According to TASK, C on O's site near the interface of amorphous SiO2 on amorphous InGaZnO4 (model 2) (2.0 Å into the amorphous InGaZnO4 from interface 1) (remark: one site in one model; the glass itself may hold the carrier; includes a wider rearrangement of the stack; an unsure charge correction; the same calculation in HSE06 missed its lab check) has a transition level above valence band of amorphous InGaZnO4 (+4/+1) of 1.73 eV. At the r²SCAN level, V_O–N complex near the a-Al2O3/a-InGaZnO4 interface (0.6 Å into the amorphous Al2O3 from interface 1) (remark: one site in one model; the glass itself may hold the carrier; a lower electronic state wasn't relaxed; includes a wider rearrangement of the stack; the same calculation in HSE06 missed its lab check) shows a transition level above valence band of amorphous InGaZnO4 (+3/+2) of 0.51 eV.